When the (010) surface of MgCdZnSe3 (space group Imm2) (6.2 Å film) is calculated with HISS, the computed smallest direct gap is 3.128 eV. We ran PBEsol on BeMgSe2 (space group Cm) and found that its volume is 21.1 Å³ per atom. We ran r2SCAN on Ti2Hf2Pb4SeO11 (space group P1) (intermediate defect pair) and found that its computed widest gap near the Fermi level is 2.368 eV and its computed gap between filled and empty levels is 2.368 eV. We ran PBEsol on neutral interstitial B in Rh3Ti2Mg (space group P4/mmm) (supercell size: 24 atoms) and found that its density of states within about 0.4 eV of the Fermi level is 0.616 states/eV per atom. When CuCrSc4C4 (space group Cm) is calculated with r2SCAN, the energy of mixing from Sc2CuC2 and Sc2CrC2 in the C2/m structure is -70.99 meV/atom. We ran optB88-vdW on the (001) facet of LaSbO4 (space group I4_1/a) (8.7 Å thick layer) and found that its ionization potential is 7.07 eV. We ran r2SCAN+rVV10 on the (11-20) facet of Cu2NiCo4 (space group R3m) (3.7 Å thick layer) (remark: doubtful) and found that its spin polarisation near the Fermi level is -61.06 %. When Ga3InAs2Sb2 (space group Cmm2) is calculated with PET-OMAD-S (machine-learned potential), the bulk modulus is 52 GPa. We ran PBEsol on PbSrBaF6 (space group Imm2) and found that its formation energy is -3.37 eV per atom. When a neutral vacant Ba site in Ru2BaBP (space group I4mm) (supercell size: 25 atoms) is calculated with LDA (remark: doubtful: the average over energy may be far from the value at the Fermi level itself, and can even change the other way), the density of states within about 0.4 eV of the Fermi level is 0.467 states/eV per atom. We ran r2SCAN+rVV10+SOC on a sheet of TiSn3S2Se6 (space group Cm) (2 layers) (remark: doubtful) and found that its electron affinity is 5.90 eV. When a neutral vacant La site (next to 10 La and 2 Mg) in La7Mg (space group Fm-3m) (in the magnesium-rich limit, using a cell of 32 atoms) is calculated with r2SCAN+SOC, the formation energy is 1.55 eV. When CuSc3 (space group Immm) is calculated with PET-OMAD-S (machine-learned potential), the formation energy is -0.10 eV per atom. We ran HSE06 on Al substituting for Si (site 1 of 4) in Ge5Si7 (space group P-4m2) (1 in 28) and found that its substitution energy is 0.68 eV. We ran PBEsol on a Pb-for-Sb substitution in Nb2TiSb (space group P4_2/mmc) (1/8 substitution) and found that its substitution energy is 1.48 eV. When the (110) facet of Pt2Ta (space group I4/mmm) (11.9 Å thick layer) is calculated with r2SCAN+SOC (remark: doubtful: it includes the strain energy of another functional's geometry), the surface energy is 1.92 J/m².